DFT results

A defect pair of an interstitial Cu atom and a Sn-for-Hf substitution in monoclinic hafnia (P2_1/c, monoclinic) (charge +1, atom: Sn with 7 O at 2.05 to 2.54 Å and 1 Cu at 2.54 Å, part of the defect) was studied in HSE06 ΔSCF on r2SCAN geometries (remark: such values missed their lab check, which had only other elements), where its core-level Sn 3d binding-energy shift (relative to Sn on Hf's site at charge 0) equals 0.28 eV.